{"compound": "a-InGaZnO4 at a low density of 4.75 g/cm³", "system": "H atom (of a hydroxyl; nearest O at 0.993 and 1.84 Å; its O has Zn at 2.01 Å (which has 4 O), Ga at 2.15 Å (5 O), In at 2.30 Å (5 O)) at interstitial H (charge +1; as a hydroxyl; nearest metals Zn at 2.5 Å, Ga at 2.6 Å, Zn at 2.6 Å, In at 2.6 Å and In at 2.8 Å)", "method": "HSE06 on r2SCAN geometries", "remark": "such values missed their lab check, which had only other elements; a learned potential made the glass", "C_Q(²H) [MHz]": 0.216, "η (EFG)": 0.02}